Simulation summary

## cubic yttrium sesquioxide, Zr substituting for Y neighboring a H interstitial defect (Zr<sub>Y</sub>–H<sub>i</sub>), q = -1, point group C1
r2SCAN meta-GGA results
mean distance from H to 4 Y neighbours (for the defect's H): 2.308 Å
net spin moment: 1 μB